DFT results

compound, space group, functional, remark, E_f [eV atom⁻¹], expt.
AlGa3Sb3As, Cm, PBE+D3(BJ), doubtful: it includes the strain energy of another functional's geometry, -0.15, -
Al₂PN, No. 115, r2SCAN, -, -0.87, -
Co₆PtFe, No. 123, PBE, doubtful: it includes the strain energy of another functional's geometry, 0.01, -
MoPAs, No. 36, LDA, doubtful: it includes the strain energy of another functional's geometry, -0.46, -
InPtMn, No. 194, PBE, -, -0.23, -
TaTiCSi, No. 123, MACE-MPA-0 (machine-learned potential), -, -0.09, -
TaLuO₄, No. 5, r2SCAN, doubtful: it includes the strain energy of another functional's geometry, -3.45, -
Hf₃Si₃N₈, No. 146, LDA, doubtful: it includes the strain energy of another functional's geometry, -1.71, -
zinc-blende HgTe, -, PBE, -, -0.20, formation enthalpy = -7.6 kcal/mol (298 K)
InRbH₄, No. 119, r²SCAN+D3(BJ), doubtful: it includes the strain energy of another functional's geometry, -0.10, -
Cu₄MgS₄Se, No. 160, PBEsol, -, -0.38, -
AlGaLa₂Se₆, No. 12, LDA, -, -1.22, -
Ga₃InP₃Sb, No. 25, r2SCAN, doubtful: it includes the strain energy of another functional's geometry, -0.35, -
GeSn₂C₂, No. 160, rev-vdW-DF2, -, 0.85, -
Ga₂InP₃, No. 44, PBEsol, -, -0.33, -
MoSiC₂, No. 156, RPBE, doubtful: it includes the strain energy of another functional's geometry, 0.19, -